amorphous In-Ga oxide (In:Ga = 1:5), O atom (bonded to 2 Ga; 3.60 Å from the defect) at an O vacancy (charge 0; the missing O was bonded to 1 In and 2 Ga; nearest metals In at 1.4 Å, Ga at 1.5 Å, Ga at 2.5 Å, In at 3.4 Å and Ga at 3.6 Å) by LAK on r²SCAN geometries (remark: such values missed their lab check; a learned potential made the glass; the sign means little, as η is near 1) => electric quadrupole coupling constant C_Q of the O-17 nucleus -4.23 MHz
amorphous In-Zn mixed oxide with a molar In-to-Zn ratio of 5:1, O atom (bonded to 3 In; to 4 In without the defect; 1.37 Å from the defect) at interstitial H (charge -1; as a hydroxyl; nearest metals Zn at 2.4 Å, In at 2.6 Å, In at 2.6 Å, In at 2.7 Å and In at 2.9 Å) by r2SCAN (remark: such values missed their lab check; a learned potential made the glass; metals trap two of the electrons, and in HSE06 such forms are almost never as stable as charge +1; includes a lasting rearrangement of the glass) => electric quadrupole coupling constant C_Q of the O-17 nucleus 3.60 MHz, quadrupolar asymmetry parameter η_Q 0.57
amorphous Ga-Zn oxide (Ga:Zn = 2:1), O atom (bonded to 2 Ga and 1 Zn; 2.76 Å from the defect) (the higher in coupling of 2 such) at an O vacancy holding one H (charge -1; as H on metal; the missing O was bonded to 2 Ga and 1 Zn; nearest metals Zn at 1.8 Å, Ga at 1.8 Å, Ga at 2.4 Å, Ga at 3.0 Å and Ga at 3.2 Å) by r2SCAN (remark: such values missed their lab check; a learned potential made the glass; it may ionize in a larger cell; metals trap two of the electrons) => electric quadrupole coupling constant C_Q of the O-17 nucleus 5.39 MHz, quadrupolar asymmetry parameter η_Q 0.67
amorphous 3:2:1 indium-gallium-zinc oxide, O atom (bonded to 2 In and 1 Ga; 3.62 Å from the defect) at an O vacancy (charge 0; the missing O was bonded to 3 In; nearest metals In at 1.9 Å, In at 1.9 Å, In at 2.5 Å, In at 3.0 Å and Ga at 3.4 Å) by LAK on r²SCAN geometries (remark: such values missed their lab check; a learned potential made the glass) => electric quadrupole coupling constant C_Q of the O-17 nucleus 5.13 MHz
amorphous Ga-Zn mixed oxide with a molar Ga-to-Zn ratio of 1:2, O atom (bonded to 2 Ga and 2 Zn; to 2 Ga and 1 Zn without the defect; 3.79 Å from the defect) at an O vacancy (charge +2; the missing O was bonded to 2 Ga and 1 Zn; nearest metals Zn at 2.8 Å, Ga at 2.9 Å, Ga at 3.0 Å, Zn at 3.0 Å and Ga at 3.3 Å) by HSE06 on r²SCAN geometries (remark: such values missed their lab check; a learned potential made the glass; includes a lasting rearrangement of the glass) => electric quadrupole coupling constant C_Q of the O-17 nucleus 3.39 MHz
amorphous 2:3:1 indium-gallium-zinc oxide, O atom (bonded to 2 In, 1 Ga and 1 Zn at 1.86 to 2.45 Å), defect-free, quenched sample 8 by LAK on r²SCAN geometries (remark: such values missed their lab check; a learned potential made the glass) => electric quadrupole coupling constant C_Q of the O-17 nucleus -1.11 MHz
amorphous 1:2:1 indium-gallium-zinc oxide, O atom (bonded to 2 In and 2 Zn; 3.95 Å from the defect) at an O vacancy (charge 0; the missing O was bonded to 1 In and 3 Ga; nearest metals Ga at 1.4 Å, In at 2.0 Å, Ga at 2.3 Å, Ga at 2.6 Å and Ga at 3.5 Å) by r2SCAN (remark: such values missed their lab check; a learned potential made the glass) => electric quadrupole coupling constant C_Q of the O-17 nucleus -2.00 MHz, quadrupolar asymmetry parameter η_Q 0.68
amorphous 1:4:1 indium-gallium-zinc oxide, O atom (bonded to 2 In and 1 Ga; 3.94 Å from the defect) at interstitial H (charge +1; as a hydroxyl; nearest metals Ga at 2.2 Å, Zn at 2.4 Å, Ga at 2.7 Å, In at 2.8 Å and In at 2.9 Å) by LAK on r²SCAN geometries (remark: such values missed their lab check; a learned potential made the glass) => electric quadrupole coupling constant C_Q of the O-17 nucleus 5.42 MHz
amorphous In-Zn mixed oxide with a molar In-to-Zn ratio of 2:1, O atom (bonded to 3 In at 2.06 to 2.09 Å), defect-free, quenched sample 8 by r²SCAN with semicore states (remark: such values missed their lab check; a learned potential made the glass) => electric quadrupole coupling constant C_Q of the O-17 nucleus 5.16 MHz
amorphous 5:1:6 indium-gallium-zinc oxide, O atom (bonded to 2 In and 2 Zn; 2.96 Å from the defect) at interstitial H (charge -1; as a hydroxyl; nearest metals Zn at 2.4 Å, Zn at 2.4 Å, Zn at 2.4 Å, Ga at 2.6 Å and In at 2.7 Å) by LAK on r²SCAN geometries (remark: such values missed their lab check; a learned potential made the glass; it may ionize in a larger cell; metals trap two of the electrons, and in HSE06 such forms are almost never as stable as charge +1; includes a lasting rearrangement of the glass; the sign means little, as η is near 1) => electric quadrupole coupling constant C_Q of the O-17 nucleus 2.22 MHz
In2O3 with an amorphous structure, O atom (bonded to 3 In at 2.09 to 2.15 Å), defect-free, quenched sample 7 by r²SCAN with semicore states (remark: such values missed their lab check; a learned potential made the glass) => electric quadrupole coupling constant C_Q of the O-17 nucleus 3.47 MHz
amorphous 2:1:3 indium-gallium-zinc oxide, O atom (bonded to 4 Zn; 3.07 Å from the defect) at interstitial H (charge +1; as a hydroxyl; nearest metals Zn at 2.5 Å, Zn at 2.5 Å, Zn at 2.6 Å, In at 2.7 Å and In at 3.2 Å) by HSE06 on r²SCAN geometries (remark: such values missed their lab check; a learned potential made the glass; includes a lasting rearrangement of the glass) => electric quadrupole coupling constant C_Q of the O-17 nucleus 2.15 MHz
amorphous Ga2O3, O atom (bonded to 3 Ga at 1.87 to 1.92 Å), defect-free, quenched sample 6 by LAK on r²SCAN geometries (remark: such values missed their lab check; a learned potential made the glass) => electric quadrupole coupling constant C_Q of the O-17 nucleus 5.81 MHz
amorphous Ga-Zn mixed oxide with a molar Ga-to-Zn ratio of 1:1, O atom (bonded to 2 Ga and 1 Zn; 3.27 Å from the defect) at an O vacancy (charge 0; the missing O was bonded to 1 Ga and 2 Zn; nearest metals Ga at 1.4 Å, Zn at 1.5 Å, Zn at 1.8 Å, Ga at 3.3 Å and Ga at 3.4 Å) by LAK on r²SCAN geometries (remark: such values missed their lab check; a learned potential made the glass) => electric quadrupole coupling constant C_Q of the O-17 nucleus 4.59 MHz
amorphous In-Zn mixed oxide with a molar In-to-Zn ratio of 1:3, O atom (bonded to 1 In and 3 Zn at 2.01 to 2.07 Å), defect-free, quenched sample 6 by r²SCAN with semicore states (remark: such values missed their lab check; a learned potential made the glass) => electric quadrupole coupling constant C_Q of the O-17 nucleus 3.26 MHz
amorphous InGaZnO4 of low density (5.24 g/cm³), O atom (bonded to 2 Ga and 1 Zn; 3.17 Å from the defect) at interstitial H (charge +1; as a hydroxyl; nearest metals Ga at 2.4 Å, In at 2.6 Å, Zn at 2.7 Å, Ga at 2.9 Å and Zn at 3.4 Å) by LAK on r²SCAN geometries (remark: such values missed their lab check; a learned potential made the glass) => electric quadrupole coupling constant C_Q of the O-17 nucleus 4.53 MHz
amorphous In-Ga oxide (In:Ga = 1:2), O atom (bonded to 1 In and 2 Ga at 1.83 to 2.06 Å), defect-free, quenched sample 8 by LAK on r²SCAN geometries (remark: such values missed their lab check; a learned potential made the glass) => electric quadrupole coupling constant C_Q of the O-17 nucleus 5.03 MHz
amorphous In-Zn mixed oxide with a molar In-to-Zn ratio of 1:5, O atom (bonded to 4 Zn at 1.89 to 2.18 Å), defect-free, quenched sample 4 by LAK on r²SCAN geometries (remark: such values missed their lab check; a learned potential made the glass) => electric quadrupole coupling constant C_Q of the O-17 nucleus -2.08 MHz
amorphous 3:1:1 indium-gallium-zinc oxide, O atom (bonded to 1 In, 1 Ga and 1 Zn at 1.83 to 2.16 Å), defect-free, quenched sample 6 by r²SCAN with semicore states (remark: such values missed their lab check; a learned potential made the glass) => electric quadrupole coupling constant C_Q of the O-17 nucleus 2.96 MHz
amorphous In-Ga mixed oxide with a molar In-to-Ga ratio of 3:1, O atom (bonded to 2 In and 1 Ga at 1.89 to 2.19 Å), defect-free, quenched sample 8 by r²SCAN with semicore states (remark: such values missed their lab check; a learned potential made the glass) => electric quadrupole coupling constant C_Q of the O-17 nucleus 3.29 MHz
amorphous In-Ga mixed oxide with a molar In-to-Ga ratio of 1:1, O atom (bonded to 4 In; 3.61 Å from the defect) at an O vacancy with one H 4.3 Å away (charge -1; as H on metal; the missing O was bonded to 1 In and 2 Ga; the metals nearest to the vacant site are Ga at 1.6 Å, Ga at 1.7 Å, In at 1.8 Å, Ga at 2.7 Å and Ga at 4.2 Å) by LAK on r²SCAN geometries (remark: such values missed their lab check; a learned potential made the glass; metals trap two of the electrons, and in HSE06 such forms are almost never as stable as charge +1) => electric quadrupole coupling constant C_Q of the O-17 nucleus -0.77 MHz
amorphous 2:1:1 indium-gallium-zinc oxide, O atom (bonded to 3 In; 3.58 Å from the defect) at an O vacancy with one H 2.9 Å away (charge -1; as H on metal; the missing O was bonded to 2 In, 1 Ga and 1 Zn; the metals nearest to the vacant site are Ga at 1.6 Å, In at 1.9 Å, Zn at 2.3 Å, In at 2.3 Å and Zn at 3.0 Å) by LAK on r²SCAN geometries (remark: such values missed their lab check; a learned potential made the glass; it may ionize in a larger cell; metals trap two of the electrons, and in HSE06 such forms are almost never as stable as charge +1) => electric quadrupole coupling constant C_Q of the O-17 nucleus 3.72 MHz
amorphous Ga-Zn mixed oxide with a molar Ga-to-Zn ratio of 1:5, O atom (bonded to 4 Zn; to 5 Zn without the defect; 3.16 Å from the defect) at an O vacancy (charge +2; the missing O was bonded to 1 Ga and 2 Zn; nearest metals Ga at 2.4 Å, Zn at 2.7 Å, Zn at 2.7 Å, Zn at 2.7 Å and Zn at 2.8 Å) by LAK on r²SCAN geometries (remark: such values missed their lab check; a learned potential made the glass) => electric quadrupole coupling constant C_Q of the O-17 nucleus 4.24 MHz
amorphous 1:1:4 indium-gallium-zinc oxide, O atom (bonded to 3 In at 2.08 to 2.11 Å), defect-free, quenched sample 5 by r²SCAN with semicore states (remark: such values missed their lab check; a learned potential made the glass) => electric quadrupole coupling constant C_Q of the O-17 nucleus 3.88 MHz
amorphous In-Ga mixed oxide with a molar In-to-Ga ratio of 2:1, O atom (bonded to 2 In and 1 Ga; 2.58 Å from the defect) at interstitial H (charge +1; as a hydroxyl; nearest metals In at 2.5 Å, In at 2.6 Å, In at 2.7 Å, In at 2.7 Å and Ga at 3.2 Å) by LAK on r²SCAN geometries (remark: such values missed their lab check; a learned potential made the glass) => electric quadrupole coupling constant C_Q of the O-17 nucleus 4.13 MHz
amorphous Ga-Zn oxide (Ga:Zn = 5:1), O atom (bonded to 2 Ga and 1 Zn at 1.82 to 2.01 Å), defect-free, quenched sample 5 by LAK on r²SCAN geometries (remark: such values missed their lab check; a learned potential made the glass) => electric quadrupole coupling constant C_Q of the O-17 nucleus 4.93 MHz
amorphous 4:1:1 indium-gallium-zinc oxide, O atom (bonded to 2 In and 1 Ga; 3.02 Å from the defect) at interstitial H (charge -1; as H on metal; nearest metals Zn at 1.7 Å, In at 1.9 Å, In at 3.1 Å, Zn at 3.2 Å and In at 3.2 Å) by r2SCAN (remark: such values missed their lab check; a learned potential made the glass; usually not the lowest form at this charge) => electric quadrupole coupling constant C_Q of the O-17 nucleus 5.50 MHz, quadrupolar asymmetry parameter η_Q 0.54